{"formula": "CH3 adsorbed on Al/Ir-terminated IrAl(110) precovered with 7.8 Cl per nm²", "case": "1.02 nm² cell", "xc": "rev-vdW-DF2", "remark": "the layer rearranges into a higher form than its reference, and a lower one may exist", "minimum adsorbate–surface C–Ir distance [Å]": 2.17, "maximum C–H bond distance in the adsorbate [Å]": 1.10}
{"formula": "AlN", "case": "S incorporated on the N sublattice next to Sc incorporated on the Al sublattice, charge 0, spin 1/2, about Cs symmetry, nucleus: Al with 3 N at 1.85 to 1.87 Å and 1 S at 2.19 Å, 3.8 Å from the atom with the most spin", "xc": "DD-PBE0 on HSE06 geometries", "remark": "the isotropic part lacks core polarization", "²⁷Al isotropic hyperfine coupling constant [MHz]": 53.2, "²⁷Al dipolar hyperfine coupling b (A_∥ = a_iso + 2b) [MHz]": 3.42}
{"formula": "oxidative attack of H2O2 on the Si–Si bond of the SiGeSn model cluster Si(SiH3)(SnH3)(OH)-SiH3 in aqueous solution", "case": "3 more waters included explicitly, 1 mol dm⁻³ etchant, oxidation proceeds stepwise", "xc": "ωB97M-V/SMD//B3LYP-D4", "remark": "this method missed its lab check", "maximum Gibbs energy rise from the reactants or any minimum to a later transition state at 25 °C [kJ mol⁻¹]": 112.9, "log10 of the pseudo-first-order Eyring rate constant per bond in s⁻¹ at 25 °C and 1 mol/L etchant": -7.0, "decimal logarithm of the second-order Eyring rate coefficient per bond in dm³ mol⁻¹ s⁻¹ at 25 °C and infinite dilution": -7.0}
{"formula": "I adatom on Rh(111) at an initial EtCp coverage of 1.9 nm⁻²", "case": "1.57 nm² surface supercell", "xc": "RPBE//rev-vdW-DF2", "remark": "the same calculation in rev-vdW-DF2 missed its lab check on clean surfaces; the clean surface's cell may differ in width", "adsorption energy difference from the bare surface (positive if weaker) [eV]": 0.11}
{"formula": "surface reaction SiH3Cl* → SiH3* + Cl* on silicon-terminated TaSi2(10-12) precovered with 3.9 N(CH3)2/nm²", "case": "1.53 nm² surface supercell", "xc": "RPBE//rev-vdW-DF2", "remark": "not checked against measurements; a pose with a barely broken bond is lower; an adsorbed state may be short-lived; the surface itself rearranges; the layer rearranges into a higher form than its reference, and a lower one may exist", "reaction energy at infinite separation of the adsorbed species [eV]": 0.27}
{"formula": "α-cristobalite SiO2(101) with 4.9 single silanols per nm²", "case": "reaction O-H* + BF3 → O-BF2* + HF (first ligand exchange), 1.63 nm² cell", "xc": "transition-state theory on HSE06-D3(BJ)//r²SCAN+rVV10 with a CCSD(T) cluster correction", "remark": "r2SCAN+rVV10 missed its lab check on barriers", "log10 k for the surface reaction of the adsorbed reactant (k in s⁻¹, 300 °C)": 5.8, "log10 k for the surface reaction of the adsorbed reactant (k in s⁻¹, 400 °C)": 6.7}
{"formula": "amorphous multicomponent oxide with In, Ga and Zn cations in a mole ratio of 2:3:1", "case": "O atom (neighbours In at 2.06 Å (which has 6 O), In at 2.09 Å (4 O), In at 2.12 Å (6 O); 3.33 Å from the defect) at an O vacancy with one H 4.0 Å away (charge 0; as H on metal; the missing O was bonded to 2 In and 2 Ga; the metals nearest to the vacant site are In at 1.7 Å, Zn at 1.8 Å, Ga at 2.2 Å, Ga at 3.2 Å and Ga at 3.6 Å)", "xc": "DFT (r2SCAN)", "remark": "a learned potential made the glass; it may ionize in a larger cell; this form is never the stable one in HSE06", "s-orbital spin population in the atom's PAW sphere [electrons]": 0.006, "p component of the local spin magnetization in the PAW sphere [electrons]": 0.051}
{"formula": "polar orthorhombic (Pca21) Hf0.5Zr0.5O2 with Y on 6.25% of the cation sites and H on 3.12% of the anion sites", "case": "zero stress, one Hf15Zr15Y2O62H2 SQS supercell, coherent switching, oxygen moving across the cation planes, Pbcm pathway", "xc": "DFT-PBEsol", "remark": "the same calculation in r2SCAN+rVV10 missed its lab check; real films switch at far lower fields", "homogeneous-switching coercive field from the path's steepest slope, forward [MV/cm]": 15.5, "intrinsic coercive field from the maximum slope of the switching path, backward [MV/cm]": 15.3}